DFT results

Crystal	Space group	Case	Functional	Remark	Result	expt.
InSn3	P-4m2	spin-orbit: if heavy	Eliashberg theory (on r2SCAN's linear response, with PBEsol's spin-orbit correction)	-	coherence length without defects in r2SCAN, with any correction for spin-orbit coupling 1277 nm; product of λ and the phonons' mean square energy in r2SCAN, with any correction for spin-orbit coupling 56 meV²	-
rhombohedral SrCu2Ga intermetallic	R-3m	-	PBEsol	-	shear modulus 29 GPa; Young's modulus 75 GPa	-
CdZnSb2	P212121	-	r2SCAN+rVV10	-	volume 26 Å³/atom	-
tetragonal AuInSiTe4	I-4	-	r2SCAN	-	volume 32 Å³/atom	-
spinel Lu2CdS4	-	-	r2SCAN+rVV10 with independent particles and HSE06's gap, at 589 nm	-	birefringence at 589 nm, if that lies below the direct gap 0.000; refractive index at 589 nm, if that lies below the direct gap 2.52	-
tetragonal magnesium aluminum oxide (Mg3Al13O2)	P4mm	-	r2SCAN	-	formation energy -0.6 eV/atom	-
tetragonal Li6Mg2CdSi3Te12	I-4	-	r2SCAN	-	volume 31 Å³/atom	-
KY4Bi2Te3	R-3m	spin-orbit: if heavy	the bands' velocities (r2SCAN, with PBEsol's spin-orbit correction)	-	plasma energy in r2SCAN, with any correction for spin-orbit coupling 2.16 eV	-
tetragonal lead iron ruthenium oxide (Pb2FeRuO6)	I4mm	-	HSE06	with spin-orbit coupling	energy above competing phases 53 meV/atom	-
GaAlTiO5	Amm2	-	r2SCAN	-	static dielectric constant 18	-
rhombohedral nickel palladium oxide (NiPd3O6)	R3	-	r2SCAN+U	-	density 7.23 g/cm³; energy above competing phases 98 meV/atom	-
ullmannite-type IrSbSe	-	-	r2SCAN	-	density 10.80 g/cm³; energy above competing phases -118 meV/atom; cohesive energy 4.60 eV/atom	density = 11.04 g/cm³ (pyrite type, 298 K, ordered, X-ray density)
hexagonal tantalum manganese germanide (Ta2Mn3Ge)	P6_3/mmc	-	r2SCAN	-	bulk modulus 180 GPa	-
cubic nickel aluminum silicide (Ni2AlSi)	Fm-3m	-	r2SCAN with the coupling to phonons	-	Sommerfeld coefficient γ in r2SCAN 3.66 mJ/(mol K²)	-
CuNi6O12	Imm2	-	r2SCAN	-	volume 10 Å³/atom	-
tetragonal lanthanum platinum oxide (LaPt2O4)	I4_1/a	-	r2SCAN	-	bulk modulus 161 GPa	-
Cs3Pt3In5	P-6m2	-	r2SCAN, for the best-conducting or the mean polarisation	above a zero of ε1 at 0.74 eV that is too damped to count	energy of the lowest plasmon for the best-conducting or the mean polarisation 2.91 eV	-
Ba3Ti3O6(BO3)2	P31m	(0001) surface	r2SCAN	may be polar	surface energy 1.0 J/m2	-
monoclinic KMoSbO5	P2_1/c	(130) face	r2SCAN+rVV10	perhaps lowered by a distortion	surface energy 0.5 J/m2	-
monoclinic NaLiCuAsSe2S2	C2	temperature: 300	Boltzmann equation in PET-MAD, on a structure that the potential relaxed and DFT didn't	-	share of the lattice thermal conductivity that is tunnelling between modes at 300 K by the Boltzmann equation in a learned potential 11.59 %; share of the heat-carrying phonons' scattering that is by four-phonon collisions at 300 K by the Boltzmann equation in a learned potential 17.4 %; free path beyond which half of the heat is carried at 300 K by the Boltzmann equation in a learned potential 25.4 nm; lattice thermal conductivity along a at 300 K by the Boltzmann equation in a learned potential 1.70 W/(m K); lattice thermal conductivity along b at 300 K by the Boltzmann equation in a learned potential 1.20 W/(m K); lattice thermal conductivity along c at 300 K by the Boltzmann equation in a learned potential 1.62 W/(m K)	-
GaSn2Bi	I-42d	-	Boltzmann transport in two models of scattering (r2SCAN's bands fitted to HSE06's, with spin-orbit coupling)	-	two-signed Seebeck coefficient at 300 K -19 μV/K	-
CoZn3	P63/mmc	(11-20) surface	r2SCAN	-	work function 4.4 eV	-
rhombohedral BiSbAsTe3SI	R3m	-	rev-vdW-DF2	-	density 6.32 g/cm³; energy above competing phases 26 meV/atom	-
rhombohedral holmium rhodium germanide (Ho2Rh3Ge)	R-3m	-	r2SCAN	-	root-mean-square Fermi velocity 5.05 10⁵ m/s; ratio of the middle to the lowest plasma frequency 1.0	-
cubic manganese iridium selenide (MnIr2Se4)	Fd-3m	-	HSE06	-	calculated band gap 1.6 eV	-
tetragonal lithium vanadium ruthenium silicide (LiVRuSi)	P4/nmm	-	HSE06	-	free path beyond which half of the heat is carried at 300 K by the Boltzmann equation in HSE06 21.9 nm; share of the heat-carrying phonons' scattering that is by four-phonon collisions at 300 K by the Boltzmann equation in HSE06 5.5 %; rise in the lattice thermal conductivity in HSE06 at 300 K with one isotope of each element 7.9 %	-
hexagonal Dy6Ga3Sn7 intermetallic	P-6	(10-10) face	r2SCAN	-	surface energy 0.8 J/m2	-
KLuMg6S8	R-3m	-	r2SCAN	-	density 2.75 g/cm³; energy above competing phases 32 meV/atom; cohesive energy 4.19 eV/atom	-
hexagonal niobium beryllium carbide (NbBe2C2)	P6_3/mmc	-	r2SCAN	-	density 5.22 g/cm³; energy above competing phases 69 meV/atom; cohesive energy 6.21 eV/atom; states at Fermi level 0.41 per eV per atom	-
tetragonal iridium palladium zinc germanide (IrPd4ZnGe)	P4/mmm	-	r2SCAN	-	formation energy -0.2 eV/atom	-
tetragonal ZnSiSe3	I-42d	-	r2SCAN+rVV10	-	density 4.61 g/cm³; energy above competing phases 19 meV/atom; cohesive energy 3.54 eV/atom	-
orthorhombic NaZnSnBi intermetallic	P2_12_12_1	(110) face	r2SCAN	-	surface energy 0.3 J/m2	-